First-principles data

harmonic transition-state theory on r²SCAN+rVV10//rev-vdW-DF2 gives C2H5* → CH3CH* + H* on the Al-terminated NiAl(100) surface (remark: the same calculation in rev-vdW-DF2 missed its lab check on barriers) a log10(kf/s⁻¹) at 200 °C of -0.3, a log10(kf/s⁻¹) at 300 °C of 2.0, a log10(kf/s⁻¹) at 400 °C of 3.5 and a 300 °C reverse rate constant per site at unit coverages, log10(k/s⁻¹) of 0.5.
HSE06 on r²SCAN geometries predicts that an H atom (neighbours In at 1.95 Å (which has 5 O), In at 2.05 Å (5 O); nearest O at 2.38 and 2.48 Å) at an O vacancy holding one H (charge -1; as H on metal; the missing O was bonded to 4 In; nearest metals In at 2.0 Å, In at 2.2 Å, In at 2.3 Å, In at 2.6 Å and Zn at 3.5 Å) in amorphous In-Zn-O with In:Zn = 2:1 (remark: such values missed their lab check, which had only other elements; a learned potential made the glass; it may ionize in a larger cell; metals trap two of the electrons, and in HSE06 such forms are almost never as stable as charge +1) has a ²H quadrupole coupling C_Q (eQV_zz/h) of 0.042 MHz and an electric-field-gradient (EFG) asymmetry η of 0.26.
rev-vdW-DF2 predicts that the band of the antisymmetric N-H stretch of NH2 bonded to Hf (the lower in wavenumber of 2 such; one mode per cell) at the reacting site before the step N-HfCl(NH2)2* + NH3 → N-Hf(NH2)3* + HCl (earlier: HfCl4 binds at N-H and loses Cl as HCl, then NH3 replaces the grafted group's Cl with NH2, releasing HCl (twice)) on NH2/NH-terminated β-Si3N4(0001) (6.0 NH2 nm⁻², 6.0 NH nm⁻²) (1.5 nm² cell) (remark: not checked against measurements) has an IR intensity per cell from the dynamic dipole normal to the surface of 0.2 km/mol.
HSE06 gives an O vacancy near the interface of monoclinic HfO2(001) on amorphous SiO2 (0.5 Å into the monoclinic HfO2 from interface 2, total charge 0, reaction: the O vacancy + H2 → 2 H on its cations) (remark: one path at one site in one model; the start is hardly a minimum; not checked against measurements) an EIS relative to neutral site + H2(g) of 1.46 eV.
r²SCAN ΔSCF predicts that a nearest-neighbor F(O)–F(O) pair in wurtzite BeO (P6_3mc) (charge 0, atom: Be with 1 F at 1.53 Å, 2 O at 1.63 to 1.68 Å and 1 Be at 2.16 Å, 1.4 Å from the defect) (remark: such values missed their lab check, which had only other elements; functionals differ on Be's initial-state shifts) has an initial-state contribution to the Be 1s core-level shift relative to the perfect crystal of -0.19 eV and a core-hole screening component of the beryllium 1s XPS chemical shift vs. the defect-free crystal of -0.77 eV.
PBEsol gives a P adatom on Rh(110) (remark: not checked against measurements) an atomic adsorption energy with respect to the isolated atom (negative means binding) of -6.633 eV.
collision-limit rate theory on PBE0-D3(BJ)//ωB97X-D3(BJ) predicts that the ligand-exchange pathway from NbH2Cl3 + BH3 to NbH3Cl2 + BH2Cl in the gas phase (remark: not checked against measurements; no saddle was found, and the real rate may be far lower; the pair may be trapped as a complex) has an upper bound on log10(k∞/cm³ molecule⁻¹ s⁻¹) at 100 °C of -13.0, an upper bound on log10(k∞/cm³ molecule⁻¹ s⁻¹) at 200 °C of -12.1, an upper bound on log10(k∞/cm³ molecule⁻¹ s⁻¹) at 300 °C of -11.5 and an upper bound on log10(k∞/cm³ molecule⁻¹ s⁻¹) at 400 °C of -11.0.
PBEsol on HSE06 geometries predicts that a nearest-neighbor Mn(Ga)–Cd(Ga) pair in wurtzite GaN (P6_3mc) (charge -1, spin 2, about Cs symmetry, nucleus: Mn with 4 N at 1.87 to 2.01 Å, part of the defect and with the most spin) (remark: not checked against measurements) has an e²Qq/h (⁵⁵Mn) of -21.0 MHz.
PBEsol gives the band of the Ga-O stretch of OH bonded to Ga (one mode per cell) at the reacting site before the step O-Si(SiCl3)Cl2* + H2O → O-Si(SiCl3)Cl(OH)* + HCl (earlier: Si2Cl6 binds at O-H and loses Cl as HCl; SiCl3 = trichlorosilyl) on amorphous InGaZnO4 slab bearing 6.9 OH per square nanometer of surface (1.2 nm² cell) (remark: not checked against measurements; one small patch, and a learned potential made the glass; rough, from few k-points) a total in-plane IR intensity per cell (both components added) of 92 km/mol.
LC-ωPBE-D3(BJ)/SMD//B3LYP-D4 predicts that the aqueous cleavage of the Si-O bond of SiF3-OTi(OH)3 (a cluster model of a silicate of Ti) by OH⁻ (3 further explicit waters, etchant at 1 mol/L, associative path) (remark: this method missed its lab check; includes the metal's uptake of water; the metal may hold too few waters; forms with a further bridge, which can be much lower, were left out) has a ΔG(TS4) vs. separated reactants (Si–O cleavage, 25 °C) of -6.1 kJ mol⁻¹ and a ΔGPC relative to isolated reactants (T = 25 °C) of -51.3 kJ mol⁻¹.
HSE06 predicts that Al on Mg's site next to B on Mg's site in MgO (Fm-3m) (charge +1, spin 1/2, about Cs symmetry, nucleus: Mg with 6 O at 2.04 to 2.12 Å and 1 B at 2.53 Å, 2.53 Å from the atom with the most spin) (remark: the isotropic part lacks core polarization) has an A_iso(²⁵Mg) of -3.99 MHz and an anisotropic ²⁵Mg hyperfine coupling constant b (A∥ = a + 2b) of -0.15 MHz.
r²SCAN gives an O atom (of a hydroxyl; neighbours In at 2.18 Å (which has 4 O), In at 2.24 Å (6 O), Ga at 2.24 Å (5 O); H at 0.976 Å; 0.98 Å from the defect) at interstitial H (charge -1; as a hydroxyl; nearest metals In at 2.4 Å, Ga at 2.6 Å, In at 2.8 Å, Ga at 3.1 Å and Ga at 3.3 Å) in amorphous In-Ga-O with In:Ga = 1:1 (remark: not checked against measurements; a learned potential made the glass; metals trap two of the electrons, and in HSE06 such forms are almost never as stable as charge +1; without the cell's charged background, about 0.2 eV higher per unit of positive charge; with the core hole its sign may differ) an initial-state O 1s core-level binding energy shift relative to the O average in the defect-free film of 0.81 eV and an O 1s BE shift (initial state only, same atom, defective minus pristine) of 1.61 eV.
ωB97M-V//ωB97X-D3(BJ) gives the gas-phase ion-pair formation e⁻ + SnCl3(NiPr2) → SnCl3⁻ + NiPr2⁺ (rearranged) + e⁻ (remark: not checked against measurements) an Eth (thermochemical, 0 K) of 3.05 eV.
RPBE//r²SCAN+rVV10 predicts that the etch step (*N)(*O)2Si(NH2) + HCl(g) → (*O)2SiCl(NH2) + *NH (HCl breaking the Si-N back bond) on amorphous Si2N2O with 1.7 NH2, 3.4 OH and 3.4 NH per nm² (at the Si that starts bonded to O at 1.63, O at 1.64, N at 1.71 and N at 1.72 Å, whose 1.72 Å bond breaks, 1.18 nm² cell) (remark: r2SCAN+rVV10 missed its lab check on barriers; its edge-sharing tetrahedra may be unusually reactive; one patch of a glass that a learned potential made; one site of one small amorphous model; the surface is metastable, as it has a lower form) has an ETS (relative to separated reactants) of 1.24 eV and a back-reaction barrier from an intermediate of 0.70 eV.
r²SCAN+rVV10 gives one He atom in borosilicate glass with four B to 15 Si (modelled as Si30B8O72) (at one cell's bottleneck, in a ring of 6 Si, 2 B and 8 O atoms, centred 2.07 Å from the nearest atom of the undisturbed glass, closest contact He to O 2.26 Å, at the transition state) (remark: the glass is a bond-switching model) an ω_harm of the guest (highest mode, fixed host) of 480 1/cm and a harmonic vibrational frequency of the guest's 2nd highest mode with the glass atoms frozen of 210 1/cm.
LDA predicts that an α-In2Se3-type monolayer of AlInTe3 (Te-Al-Te-In-Te from the bottom) (relaxed from a polar start, fourfold metal below and sixfold above) (remark: not checked against measurements; another form is lower than the polar one) has a computed VBM–CBM gap of 0.5 eV.
LAK predicts that Al-substituted N site in an a-Ta2O5 stack with TiN(001) electrodes on both sides and 5.2 more O per square nanometre (1.5 Å from the electrode's outer plane at interface 1, at a site bonded to 5 Ti, 8.6×10¹³ per cm²) (remark: one site in one model; the defect moves or rebonds away from this site; includes a wider rearrangement of the stack; not checked against measurements) has a formation energy at the electrode's Fermi level (against fcc Al and N2 molecules) of 2.49 eV.
PBEsol on HSE06 geometries gives the point defect Co(Al) in wurtzite AlN (P6_3mc) (charge +1, spin 5/2, about C3v symmetry, nucleus: Al with 4 N at 1.89 Å, 4.99 Å from the atom with the most spin) (remark: the isotropic part lacks core polarization) an isotropic hyperfine parameter a for ²⁷Al of 0.15 MHz and a b(²⁷Al) = (A∥ − A_iso)/2 of 0.16 MHz.
ωB97M-V/C-PCM//B3LYP-D4 predicts that the Si(OSiH3)2(SiH3)-H + H2O2 + HF reaction in water oxidizing the Si-H bond (cluster model of silicon's native oxide) (3 further explicit waters, etchant at 1 mol/L, its parts already together, multistep oxidation) (remark: this method missed its lab check; the change with temperature is unreliable) has a lg(k/s⁻¹) per bond from Eyring theory at 80 °C and c(preassociated etchant) = 1 mol/L of -8.9.
HSE06 predicts that Zn adatom on free-standing monolayer 2H-MoS2 (remark: such sites, shapes and spins missed their lab check) has a vertical height of Zn above the outermost atomic layer of the monolayer, charge state 0 of 3.46 Å and a net Bader charge of Zn in the 0 charge state of 0.04 e.
r²SCAN+rVV10 on rev-vdW-DF2 geometries gives an ordered monolayer of the alcohol C12H26O (R-OH → RO* + H*, R = dodecyl, H* on a surface anion) on bare rutile GeO2(110) (remark: this kind of calculation missed its lab check; sensitive to the slab's thickness; at one density or more, protons moved, so the layer isn't quite the equation's product) a molecular areal density of lowest energy per molecule (candidates 2.8, 3.74 and 4.2) of 2.80 molecules/nm².
RPBE//rev-vdW-DF2 gives Al(CH3)2Cl adsorbed on Al-terminated Al3Ta(110) precovered with 5.7 I per nm² (1.4 nm² cell) (remark: the same calculation in rev-vdW-DF2 missed its lab check on clean surfaces; it binds differently on the clean surface) a shift in adsorption energy vs. the clean surface (positive if weaker) of 0.62 eV.
HISS gives Au on Si's site next to interstitial Mn in diamond cubic Si (Fd-3m) (net spin 4 μB at charge 0 and 5 μB at charge -1) (remark: such values missed their lab check) a 0 K emission peak width (FWHM) for capture of a CBM electron by the 0 charge state of 0.10 eV and a PL band width W(0 K) for hole capture by the -1 state of 0.11 eV.
r²SCAN on HSE06 geometries gives the point defect W(Zr) in m-ZrO2 (charge 0, spin 1, about C1 symmetry, nucleus: Zr with 7 O at 2.05 to 2.28 Å, 3.44 Å from the atom with the most spin) (remark: hardly checked against measurements for such a metal; the isotropic part lacks core polarization; in a test radical the isotropic part was over 25% off the all-electron value) an axial hyperfine parameter b of ⁹¹Zr (defined by A∥ = a + 2b) of -0.34 MHz.
ωB97M-V with measured sublimation enthalpies and rev-vdW-DF2's formation energy of the solid gives the reaction 5 Ti(CH3)2Cp2(g) + 6 SiH3Cl(g) → Ti5Si3(s) + 10 CpH(g) + 3 SiH2Cl2(g) + 5 C2H4(g) + 6 H2(g) (remark: this method missed its lab check) a reaction enthalpy at 298 K of 4.60 eV.
optB88-vdW on rev-vdW-DF2 geometries gives an ordered monolayer of the amine C12H27N (R-NH2 → RNH2*, R = dodecyl) on adsorbate-free Ru(10-10) surface (4.36 molecules per nm², 1 per cell) (remark: this kind of calculation missed its lab check; such changes were mostly too negative; noisy by about 0.05 eV) a ΔΦ of -2.86 eV.
TASK predicts that an O vacancy with added H near the interface of amorphous HfO2 on amorphous InGaZn4O7 (1.8 Å into the amorphous HfO2 from interface 1) (remark: one site in one model; one charge is only metastable; the passivant doesn't stay bonded at the defect; the defect moves or rebonds away from this site; includes a wider rearrangement of the stack; the same calculation in HSE06 missed its lab check) has a thermodynamic charge-state transition energy (+3/+2) measured from the valence band top of amorphous InGaZn4O7 of 4.60 eV.
LAK on r²SCAN geometries gives La-substituted InGaZnO4 (R3m, 11.1% of the Zn sublattice, 1.4×10²¹ cm⁻³) (crystal with Ga and Zn in separate layers, periodic array of neutral dopants, at the undoped r2SCAN lattice, no spin-orbit coupling) (remark: not checked against measurements) a Fermi energy measured from the bottom of the conduction band of 1.266 eV.
HSE06 on r²SCAN geometries predicts that S-substituted 4H-SiC (P63mc, dopant concentration 7.6×10²⁰ cm⁻³, 1.56% of Si positions) (periodic array of neutral dopants, site beside 4 C (hexagonal), at the undoped r2SCAN lattice, site symmetry m, no spin-orbit coupling) (remark: not checked against measurements; another form is close in energy, and other methods may prefer it) has a doping-induced shift of the lowest sublevel of the split valence band edge of -0.365 eV, a spectral weight in the lowest-energy level arising from valence band edge splitting of 8 %, a dopant-induced energy shift of the second-lowest-lying state split from the valence-band edge of -0.018 eV, a spectral weight (SW) of the second lowest of the levels split from the top of the valence band of 48 %, a ΔE on doping of the third-lowest level into which the VB edge splits of 0.112 eV and a spectral weight of the third-lowest split valence-band-edge level of 36 %.
rev-vdW-DF2 predicts that (CH3)2NNH2 adsorbed on Mo(110) precovered with 10.7 O per nm² (1.12 nm² cell) (remark: this method missed its lab check on clean surfaces; the layer rearranges into a higher form than its reference, and a lower one may exist; the layer has a lower arrangement that the search missed) has a surface binding energy of the adsorbate, Eb (negative if bound) of -1.96 eV and a shift in adsorption energy vs. the clean surface (positive if weaker) of -0.18 eV.
r²SCAN gives a Bi dopant on an Al site in rhombohedral lanthanum aluminium oxide (R-3c) (net magnetization 1 μB (q = +1), 0 μB (q = 0)) (remark: one charge is never the lowest (negative U); this method missed its lab check) a (+1/0) level relative to the valence band maximum of 2.16 eV and a (+1/0) level's depth below the conduction band minimum of 2.23 eV.
optB88-vdW//rev-vdW-DF2 gives the reaction Si2H6* → SiH3SiH2* + H* on Ni-terminated δ-Ni2Si(100) (axes b < a < c) precovered with 2.9 PF3 per nm² (1.05 nm² cell) (remark: not checked against measurements; the layer rearranges into a higher form than its reference, and a lower one may exist; it may split as it lands) an energy of reaction with all species adsorbed separately of -0.14 eV.